Formula & Case & Theory & Germanium–hydrogen separation along the bond to the leaving group [Å] & Imaginary frequency magnitude [cm^-1] & d(Ge–O) of the forming bond [Å] & Entering group–reaction centre–leaving group angle [deg] \\
\hline
transition state in the aqueous oxidation of the Ge-H bond of GeH2(SiH3)-H (a cluster model of SiGe) by H2O2 with HF & 3 further explicit waters, etchant at 1 mol/L, its parts already together, one-step oxidation; at this point: Ge-O forms, H-O forms, Ge-H breaks, O-O breaks and H transfer & B3LYP-D4/C-PCM & 1.647 & 980 & 2.974 & 9 \\